TiNbGe2Si2 [C2] by r²SCAN => electron-phonon coupling constant λ 0.215, electrons' mean free path at 300 K 16.28 nm
AuCu7 [Fm-3m] by r²SCAN => electron-phonon coupling constant λ 0.151, electrons' mean free path at 300 K 31.09 nm